First-principles data

crystal; case; functional; remark; passivation reaction energy (negative if exothermic) exchanging atoms with Ge and α-Ga (Fermi level at mid-gap of Al0.25Ga0.75N) [eV]
Ge_Ga substituent at a Ga dangling-bond site with three N back-bonds near the SiO2/polar-Al0.25Ga0.75N interfaces; within Al0.25Ga0.75N at 0.5 Å from interface 1, formed by SiO2 and the metal-polar (0001) surface of Al0.25Ga0.75N; r2SCAN; "one site in one model; includes a wider rearrangement of the stack; not checked against measurements"; 0.93